Formula; Symmetry; Method; Result
LaYBi₂O₄Se₂; Amm2, orthorhombic; DFT-r2SCAN; "ρ 7.650 g cm⁻³; average nearest-neighbour interatomic distance 2.461 Å; a 5.526 Å; b-axis lattice constant 5.524 Å; lattice constant c 12.34 Å; average distance between La and its 4 nearest neighbours 2.434 Å"
Au₃AsTe₄; I4̄2m, tetragonal; DFT-r2SCAN; "ρ 7.960 g cm⁻³; average nearest-neighbour interatomic distance 2.706 Å; a 6.280 Å; lattice constant c 12.44 Å; mean Au-site bond distance (CN = 4) 2.707 Å"